Computed values

Formula & System & Method & Remark & Initial-state Zn 1s binding-energy shift (relative to its element's mean in the defect-free film) [eV] & Initial-state Zn 1s binding-energy shift (relative to the same atom without the defect) [eV] \\
\hline
InGaZnO₄ in the amorphous state & Zn atom (bonded to 4 O; to 5 O without the defect; 1.91 Å from the defect) at an O vacancy (charge +2; the missing O was bonded to 1 In, 1 Ga and 2 Zn; nearest metals Zn at 1.9 Å, Ga at 2.1 Å, Zn at 2.5 Å, In at 3.0 Å and Ga at 3.1 Å) & r2SCAN & not checked against measurements; a learned potential made the glass; without the cell's charged background, about 0.2 eV higher per unit of positive charge; with the core hole its sign may differ & -0.11 & 0.05 \\